Simulation summary

compound & symmetry & case & method & remark & result & experiment \\
\hline
reidite (zirconium(IV) silicate) & I4$_{1}$/a & at 8 GPa & DD-r2SCANH & - & theoretical electronic band gap 7.04 eV & ZrSiO4 (phase not stated) at ambient pressure: band gap 6.5 eV \\
NiCN$_{2}$ (nickel cyanamide) & P6$_{3}$/mmc & on the lattice of PbCN2 & mBEEF & - & largest single-site spin moment (m$_{max}$) 1.590 Bohr magnetons & - \\
HfCrAl$_{6}$ & P4/mmm & - & LDA & - & magnetic moment per atom 0.16 μB/atom & - \\
Cs$_{3}$OsS$_{4}$ & I4/mmm & - & PBEsol & - & mean density of states in a window of roughly ±0.2 eV centred on E$_{F}$ 0.725 states/eV per atom; near-E$_{F}$ spin polarization 37.85 %; largest single-site spin moment (m$_{max}$) 0.456 Bohr magnetons & - \\
C$_{7}$H$_{10}$O$_{5}$ & P2$_{1}$ & at 3 GPa & LDA & doubtful & direction-averaged hole mass m$_{h}$ (harmonic mean) 5.715 mₑ & - \\
CF$_{5}$NS$_{2}$ & P-1 & +2% biaxial strain in the (100) plane & r2SCAN0 & - & theoretical E$_{g}$ (direct) 5.783 eV & - \\
Ta$_{2}$Mn$_{3}$Al & Cmmm & -2.4% biaxial strain in the (001) plane & MACE-MPA-0 (machine-learned potential) & - & strain energy 18.80 meV atom⁻¹; half-trace of the in-plane stress tensor (compression negative) -9.064 GPa & - \\
Li2CoCrO4 & C2/m & +1.5% uniaxial strain along [001], other dimensions held & WC & - & magnetic moment per atom 0.00 μB/atom & - \\
V$_{2}$SnPt$_{2}$Se$_{10}$ & Cm & - & PBEsol+DMFT & - & long-time d-shell moment in the paramagnet (maximum over sites) 1.498 Bohr magnetons; largest instantaneous d-shell moment m$_{inst}$ 2.229 Bohr magnetons; QP mass enhancement 2.159 & - \\
CsRbWO$_{4}$ & I-4 & - & LDA & - & electron band mass 0.51 mₑ & - \\
Pt$_{3}$AgRh$_{4}$ & P2/m & - & WC & - & theoretical electronic band gap 0.00 eV & - \\
Te (tellurium) & P4$_{1}$ & - & GW (G0W0 from r2SCAN) & - & theoretical electronic band gap 0.59 eV & Te (P3121): band gap 0.33 eV (0 K) \\